Computed values

alpha-Al2O3 (R-3c), Zn on Al's site next to a vacancy of Al, in its lowest form at each charge / HSE06 hybrid DFT (remark: the spin is unsure; the supercell may bias an open shell's anisotropy; not checked against measurements) / ΔE_form at ε_vol = -1.5% (hydrostatic), q = -1, E_F at VBM: 215 meV / ΔE_form at ε_vol = +1.5% (hydrostatic), q = -1, E_F at VBM: -233 meV / E_form(ε_biax = -2%) − E_form(ε_biax = 0), (001) plane, q = -1, E_F = E_V: 295 meV / E_form(ε_biax = +2%) − E_form(ε_biax = 0), (001) plane, q = -1, E_F = E_V: -686 meV / change in defect formation energy at -1% strain under uniaxial stress along [100] for charge state -1, most favorable orientation, Fermi level at the VBM: 49 meV / change in defect formation energy at +1% strain under uniaxial stress along [100] for charge state -1, most favorable orientation, Fermi level at the VBM: -130 meV
monoclinic hafnia, Feᵢ defect, in its lowest form at each charge / HSE06 hybrid DFT (remark: the supercell may bias an open shell's anisotropy; not checked against measurements) / ΔE_form at ε_vol = -1.5% (hydrostatic), q = +3, E_F at VBM: 126 meV / ΔE_form at ε_vol = +1.5% (hydrostatic), q = +3, E_F at VBM: -174 meV / E_form(ε_biax = -2%) − E_form(ε_biax = 0), (001) plane, q = +3, E_F = E_V: 166 meV / E_form(ε_biax = +2%) − E_form(ε_biax = 0), (001) plane, q = +3, E_F = E_V: -314 meV / formation energy relative to the unstrained crystal at -1% strain under [100] uniaxial stress, charge +3, Fermi energy at the valence band edge: -9 meV / formation energy relative to the unstrained crystal at +1% strain under [100] uniaxial stress, charge +3, Fermi energy at the valence band edge: -6 meV
rhombohedral LAO (R3̄c), Mg_{Al}–V_{Al} pair, in its lowest form at each charge / HSE06 hybrid DFT (remark: rough, as the host's stress is far from linear; not checked against measurements) / ΔE_form at ε_vol = -1.5% (hydrostatic), q = -2, E_F at VBM: 241 meV / ΔE_form at ε_vol = +1.5% (hydrostatic), q = -2, E_F at VBM: -259 meV / E_form(ε_biax = +2%) − E_form(ε_biax = 0), (001) plane, q = -2, E_F = E_V: -964 meV / change in defect formation energy at -1% strain under uniaxial stress along [100] for charge state -2, most favorable orientation, Fermi level at the VBM: -92 meV / change in defect formation energy at +1% strain under uniaxial stress along [100] for charge state -2, most favorable orientation, Fermi level at the VBM: -160 meV
baddeleyite (zirconium dioxide), Cl_{O}–Fᵢ pair, in its lowest form at each charge / HSE06 hybrid DFT (remark: the supercell may bias an open shell's anisotropy; not checked against measurements) / ΔE_form at ε_vol = -1.5% (hydrostatic), q = -1, E_F at VBM: 193 meV / ΔE_form at ε_vol = +1.5% (hydrostatic), q = -1, E_F at VBM: -171 meV / E_form(ε_biax = -2%) − E_form(ε_biax = 0), (001) plane, q = -1, E_F = E_V: 473 meV / E_form(ε_biax = +2%) − E_form(ε_biax = 0), (001) plane, q = -1, E_F = E_V: -354 meV / formation energy relative to the unstrained crystal at -1% strain under [100] uniaxial stress, charge -1, Fermi energy at the valence band edge: 44 meV / formation energy relative to the unstrained crystal at +1% strain under [100] uniaxial stress, charge -1, Fermi energy at the valence band edge: -46 meV
zinc-blende indium phosphide, Sn_{In} defect, in its lowest form at each charge / HSE06 hybrid DFT / ΔE_form at ε_vol = -1.5% (hydrostatic), q = +1, E_F at VBM: 10 meV / ΔE_form at ε_vol = +1.5% (hydrostatic), q = +1, E_F at VBM: -8 meV / E_form(ε_biax = -2%) − E_form(ε_biax = 0), (001) plane, q = +1, E_F = E_V: 87 meV / E_form(ε_biax = +2%) − E_form(ε_biax = 0), (001) plane, q = +1, E_F = E_V: 116 meV / formation energy relative to the unstrained crystal at -1% strain under [110] uniaxial stress, charge +1, Fermi energy at the valence band edge: 54 meV / formation energy relative to the unstrained crystal at +1% strain under [110] uniaxial stress, charge +1, Fermi energy at the valence band edge: 30 meV
wurtzite GaN (P63mc), Al on Ga's site next to interstitial N, in its lowest form at each charge / HSE06 hybrid DFT (remark: not checked against measurements) / ΔE_form at ε_vol = -1.5% (hydrostatic), q = -1, E_F at VBM: 175 meV / ΔE_form at ε_vol = +1.5% (hydrostatic), q = -1, E_F at VBM: -172 meV / E_form(ε_biax = -2%) − E_form(ε_biax = 0), (001) plane, q = -1, E_F = E_V: 450 meV / E_form(ε_biax = +2%) − E_form(ε_biax = 0), (001) plane, q = -1, E_F = E_V: -612 meV / change in defect formation energy at -1% strain under uniaxial stress along [100] for charge state -1, most favorable orientation, Fermi level at the VBM: -17 meV / change in defect formation energy at +1% strain under uniaxial stress along [100] for charge state -1, most favorable orientation, Fermi level at the VBM: -155 meV
wurtzite aluminum nitride (P6₃mc), B_{Al}–Zr_{Al} pair, in its lowest form at each charge / HSE06 hybrid DFT (remark: not checked against measurements) / change in defect formation energy at -1.5% volumetric strain under hydrostatic deformation, charge state 0: -24 meV / change in defect formation energy at +1.5% volumetric strain under hydrostatic deformation, charge state 0: 23 meV / change in defect formation energy at -2% biaxial strain in the (001) plane for charge state 0: 114 meV / change in defect formation energy at +2% biaxial strain in the (001) plane for charge state 0: -130 meV / change in defect formation energy at -1% strain under uniaxial stress along [100] for charge state 0, most favorable orientation: 1 meV / change in defect formation energy at +1% strain under uniaxial stress along [100] for charge state 0, most favorable orientation: -56 meV
gallium antimonide-I, Sb_{Ga} defect, in its lowest form at each charge / HSE06 hybrid DFT (remark: not checked against measurements) / ΔE_form at ε_vol = -1.5% (hydrostatic), q = +1, E_F at VBM: 108 meV / ΔE_form at ε_vol = +1.5% (hydrostatic), q = +1, E_F at VBM: -104 meV / E_form(ε_biax = -2%) − E_form(ε_biax = 0), (001) plane, q = +1, E_F = E_V: 237 meV / E_form(ε_biax = +2%) − E_form(ε_biax = 0), (001) plane, q = +1, E_F = E_V: -29 meV / formation energy relative to the unstrained crystal at -1% strain under [110] uniaxial stress, charge +1, Fermi energy at the valence band edge: 96 meV / formation energy relative to the unstrained crystal at +1% strain under [110] uniaxial stress, charge +1, Fermi energy at the valence band edge: -11 meV
4H-silicon carbide (P6₃mc), B_{Si}–Sc_{Si} pair, in its lowest form at each charge / HSE06 hybrid DFT (remark: not checked against measurements) / change in defect formation energy at -1.5% volumetric strain under hydrostatic deformation, charge state 0: -13 meV / change in defect formation energy at +1.5% volumetric strain under hydrostatic deformation, charge state 0: 2 meV / change in defect formation energy at -2% biaxial strain in the (001) plane for charge state 0: -122 meV / change in defect formation energy at +2% biaxial strain in the (001) plane for charge state 0: -65 meV / change in defect formation energy at -1% strain under uniaxial stress along [100] for charge state 0, most favorable orientation: -151 meV / change in defect formation energy at +1% strain under uniaxial stress along [100] for charge state 0, most favorable orientation: -105 meV
alpha-quartz silica, Zr_{Si}–Kᵢ pair, in its lowest form at each charge / HSE06 hybrid DFT (remark: depends on the cell's size; not checked against measurements) / ΔE_form at ε_vol = -1.5% (hydrostatic), q = +1, E_F at VBM: 156 meV / E_form(ε_biax = -2%) − E_form(ε_biax = 0), (001) plane, q = +1, E_F = E_V: 424 meV / change in defect formation energy at -1% strain under uniaxial stress along [100] for charge state +1, most favorable orientation, Fermi level at the VBM: 29 meV
ordered Hf₀.₅Zr₀.₅O₂ (Pc), La_{Zr}–Hᵢ pair, an ordered alloy, in its lowest form at each charge / HSE06 hybrid DFT (remark: not checked against measurements) / change in defect formation energy at -1.5% volumetric strain under hydrostatic deformation, charge state 0: 297 meV / change in defect formation energy at +1.5% volumetric strain under hydrostatic deformation, charge state 0: -288 meV / change in defect formation energy at -2% biaxial strain in the (001) plane for charge state 0: 567 meV / change in defect formation energy at +2% biaxial strain in the (001) plane for charge state 0: -512 meV / ΔE^f (q = 0, σ ∥ [100], ε = -1%): 84 meV / ΔE^f (q = 0, σ ∥ [100], ε = +1%): -78 meV
diamond cubic silicon (Fd3̄m), Pt_{Si}–Cᵢ pair, in its lowest form at each charge / HSE06 hybrid DFT / ΔE_form at ε_vol = -1.5% (hydrostatic), q = -1, E_F at VBM: 3 meV / ΔE_form at ε_vol = +1.5% (hydrostatic), q = -1, E_F at VBM: -4 meV / formation energy shift for q = -1 at E_F = E_V under -2% in-plane biaxial strain on (001), energetically preferred orientation: -672 meV / formation energy shift for q = -1 at E_F = E_V under +2% in-plane biaxial strain on (001), energetically preferred orientation: -480 meV / change in defect formation energy at -1% strain under uniaxial stress along [110] for charge state -1, most favorable orientation, Fermi level at the VBM: -213 meV / change in defect formation energy at +1% strain under uniaxial stress along [110] for charge state -1, most favorable orientation, Fermi level at the VBM: -161 meV
A-lanthana, Hf_{La}–Oᵢ pair, in its lowest form at each charge / HSE06 hybrid DFT (remark: the supercell may bias an open shell's anisotropy; not checked against measurements) / ΔE_form at ε_vol = -1.5% (hydrostatic), q = +2, E_F at VBM: 83 meV / ΔE_form at ε_vol = +1.5% (hydrostatic), q = +2, E_F at VBM: -84 meV / E_form(ε_biax = -2%) − E_form(ε_biax = 0), (001) plane, q = +2, E_F = E_V: 18 meV / E_form(ε_biax = +2%) − E_form(ε_biax = 0), (001) plane, q = +2, E_F = E_V: 128 meV / change in defect formation energy at -1% strain under uniaxial stress along [100] for charge state +2, most favorable orientation, Fermi level at the VBM: 12 meV / change in defect formation energy at +1% strain under uniaxial stress along [100] for charge state +2, most favorable orientation, Fermi level at the VBM: 6 meV
c-indium(III) oxide, Hf_{In}–N_{O} pair, in its lowest form at each charge / HSE06 hybrid DFT (remark: the pair may not be bound; the supercell may bias an open shell's anisotropy; not checked against measurements) / ΔE_form at ε_vol = -1.5% (hydrostatic), q = +1, E_F at VBM: 25 meV / ΔE_form at ε_vol = +1.5% (hydrostatic), q = +1, E_F at VBM: -24 meV / change in defect formation energy at +1% strain under uniaxial stress along [110] for charge state +1, most favorable orientation, Fermi level at the VBM: -24 meV
B3 aluminum arsenide, Te_{As} defect, in its lowest form at each charge / HSE06 hybrid DFT (remark: not checked against measurements) / ΔE_form at ε_vol = -1.5% (hydrostatic), q = +1, E_F at VBM: 81 meV / ΔE_form at ε_vol = +1.5% (hydrostatic), q = +1, E_F at VBM: -78 meV / E_form(ε_biax = -2%) − E_form(ε_biax = 0), (001) plane, q = +1, E_F = E_V: 185 meV / E_form(ε_biax = +2%) − E_form(ε_biax = 0), (001) plane, q = +1, E_F = E_V: 15 meV / formation energy relative to the unstrained crystal at -1% strain under [110] uniaxial stress, charge +1, Fermi energy at the valence band edge: 88 meV / formation energy relative to the unstrained crystal at +1% strain under [110] uniaxial stress, charge +1, Fermi energy at the valence band edge: 4 meV
beta-silicon nitride, Hf_{Si}–Hf_{Si} pair, in its lowest form at each charge / HSE06 hybrid DFT (remark: not checked against measurements) / ΔE_form at ε_vol = -1.5% (hydrostatic), q = -2, E_F at VBM: 579 meV / E_form(ε_biax = -2%) − E_form(ε_biax = 0), (001) plane, q = -2, E_F = E_V: 867 meV / change in defect formation energy at -1% strain under uniaxial stress along [100] for charge state -2, most favorable orientation, Fermi level at the VBM: 32 meV / change in defect formation energy at +1% strain under uniaxial stress along [100] for charge state -2, most favorable orientation, Fermi level at the VBM: -189 meV
cuprite copper(I) oxide, Cl_{O}–V_{O} pair, in its lowest form at each charge / HSE06 hybrid DFT (remark: not checked against measurements) / ΔE_form at ε_vol = -1.5% (hydrostatic), q = +1, E_F at VBM: 20 meV / ΔE_form at ε_vol = +1.5% (hydrostatic), q = +1, E_F at VBM: -30 meV / formation energy shift for q = +1 at E_F = E_V under -2% in-plane biaxial strain on (001), energetically preferred orientation: 49 meV / formation energy shift for q = +1 at E_F = E_V under +2% in-plane biaxial strain on (001), energetically preferred orientation: 76 meV / change in defect formation energy at -1% strain under uniaxial stress along [110] for charge state +1, most favorable orientation, Fermi level at the VBM: 19 meV / change in defect formation energy at +1% strain under uniaxial stress along [110] for charge state +1, most favorable orientation, Fermi level at the VBM: 12 meV
zinc-blende GaAs (F-43m), O on As's site next to Si on As's site, in its lowest form at each charge / HSE06 hybrid DFT / change in defect formation energy at -1.5% volumetric strain under hydrostatic deformation, charge state 0: -112 meV / change in defect formation energy at +1.5% volumetric strain under hydrostatic deformation, charge state 0: 102 meV / formation energy relative to the unstrained crystal at -2% biaxial strain in the (001) plane, most stable orientation, defect charge 0: -217 meV / formation energy relative to the unstrained crystal at +2% biaxial strain in the (001) plane, most stable orientation, defect charge 0: 129 meV / change in defect formation energy at -1% strain under uniaxial stress along [110] for charge state 0, most favorable orientation: -81 meV / change in defect formation energy at +1% strain under uniaxial stress along [110] for charge state 0, most favorable orientation: -6 meV
sphalerite zinc selenide, V_{Se}–V_{Zn} pair, in its lowest form at each charge / HSE06 hybrid DFT (remark: not checked against measurements) / change in defect formation energy at -1.5% volumetric strain under hydrostatic deformation, charge state 0: 10 meV / change in defect formation energy at +1.5% volumetric strain under hydrostatic deformation, charge state 0: -27 meV / formation energy relative to the unstrained crystal at -2% biaxial strain in the (001) plane, most stable orientation, defect charge 0: -21 meV / formation energy relative to the unstrained crystal at +2% biaxial strain in the (001) plane, most stable orientation, defect charge 0: -58 meV / change in defect formation energy at -1% strain under uniaxial stress along [110] for charge state 0, most favorable orientation: -7 meV / change in defect formation energy at +1% strain under uniaxial stress along [110] for charge state 0, most favorable orientation: -18 meV
wurtzite ZnO (P63mc), Li on Zn's site next to Na on Zn's site, in its lowest form at each charge / HSE06 hybrid DFT (remark: the pair may not be bound; not checked against measurements) / ΔE_form at ε_vol = -1.5% (hydrostatic), q = -2, E_F at VBM: 23 meV / ΔE_form at ε_vol = +1.5% (hydrostatic), q = -2, E_F at VBM: -36 meV / E_form(ε_biax = -2%) − E_form(ε_biax = 0), (001) plane, q = -2, E_F = E_V: 8 meV / E_form(ε_biax = +2%) − E_form(ε_biax = 0), (001) plane, q = -2, E_F = E_V: -86 meV / change in defect formation energy at -1% strain under uniaxial stress along [100] for charge state -2, most favorable orientation, Fermi level at the VBM: -30 meV / change in defect formation energy at +1% strain under uniaxial stress along [100] for charge state -2, most favorable orientation, Fermi level at the VBM: -41 meV